Mg5VO6 (space group C2/m, no. 12), neutral magnesium-site vacancy (v(Mg)) (site 3 of 3), 36 atoms per supercell
functional: DSH
remark: doubtful
calculated largest spacing between adjacent energy levels near the Fermi level: 3.208 eV

CuC2N3 (space group Cmcm, no. 63), scandium incorporated on the copper sublattice (ScCu), 25% Sc doping
functional: rVV10
calculated largest spacing between adjacent energy levels near the Fermi level: 1.099 eV
calculated energy gap between occupied and unoccupied states: 0.000 eV

BGO (Bi4Ge3O12), palladium incorporated on the germanium sublattice (PdGe), 1 in every 6 substituted
functional: DD-r²SCANH
remark: doubtful
calculated largest spacing between adjacent energy levels near the Fermi level: 2.368 eV
observed: undoped Bi4Ge3O12 (eulytite, I-43d): band gap 4.1 eV (298 K, approximate value)

Mg2CdSe3 (space group Cc, no. 9), arsenic incorporated on the selenium sublattice (AsSe) (site 2 of 3), 1 in every 18 substituted
functional: TPSSh
calculated largest spacing between adjacent energy levels near the Fermi level: 1.378 eV
calculated energy gap between occupied and unoccupied states: 0.913 eV
net spin magnetic moment per cell: 1 μ_B
highest spin moment of any atom: 0.312 μ_B

In4Al3P5Sb2 (space group Cm)
functional: HSE06 hybrid DFT
calculated largest spacing between adjacent energy levels near the Fermi level: 1.258 eV
calculated energy gap between occupied and unoccupied states: 1.258 eV

ZnIn2SSe3 (space group P1)
functional: DD-r²SCANH
calculated largest spacing between adjacent energy levels near the Fermi level: 2.446 eV
calculated energy gap between occupied and unoccupied states: 2.446 eV

AgNCO (space group P21/m, no. 11), tin incorporated on the nitrogen sublattice (SnN), 1 in every 8 substituted
functional: r²SCANh
remark: doubtful
calculated largest spacing between adjacent energy levels near the Fermi level: 1.239 eV

Sc4Al3N7 (space group Cm, no. 8), neutral aluminum-site vacancy (VAl) (site 3 of 3), 42 atoms per supercell
functional: HSE06 hybrid DFT
remark: doubtful: the moment doesn't fit the electron count, so bands are partly filled on this k-mesh
calculated largest spacing between adjacent energy levels near the Fermi level: 0.799 eV
calculated energy gap between occupied and unoccupied states: 0.000 eV
net spin magnetic moment per cell: 1.75 μ_B
highest spin moment of any atom: 0.422 μ_B